Simulation summary

Q: What does MACE-MPA-0 (machine-learned potential) give for AgNa₂LiO₂ in I4/mmm?
A: The bulk modulus K is 40 GPa.

Q: What does DFT-PBEsol give for HfSiTe in P4/nmm (at the lattice parameters of HfSiSe)?
A: The bulk modulus K is 180 GPa.

Task: estimate the PET-OMAD-S (machine-learned potential) result for Lu4SnTe4 in C2/m.
Answer: bulk modulus K 27 GPa

Task: estimate the DFT-PBEsol result for Mn₂SiSe₄ in I4̄2m.
Answer: bulk modulus K 30 GPa

Task: estimate the DFT-HSE06 result for TaPt6Ga in P4/mmm.
Answer: bulk modulus K 255 GPa

Q: What does DFT-PBEsol give for Bi₃La₆PSe₂ in C2/m?
A: The bulk modulus K is 63 GPa.

Task: estimate the DFT-PBEsol result for AlInCr2O8 in P-3m1 (on the lattice of ScInCr2O8).
Answer: bulk modulus K 28 GPa

Q: What does DFT-PBEsol give for Pd₈PtLi₃ in R3̄m?
A: The bulk modulus K is 125 GPa.

Task: estimate the rev-vdW-DF2 result for TiSnBr₆ in C2/m (at the lattice parameters of SnZrBr₆).
Answer: bulk modulus K 12 GPa

Task: estimate the DFT-HSE06 result for GaCuAu₂ in P4/mmm.
Answer: bulk modulus K 130 GPa

Task: estimate the r2SCAN+rVV10 result for GeSb in R3m (on the lattice of SiSb).
Answer: bulk modulus K 33 GPa

Task: estimate the MACE-MPA-0 (machine-learned potential) result for IrTiGe in Pnma.
Answer: bulk modulus K 187 GPa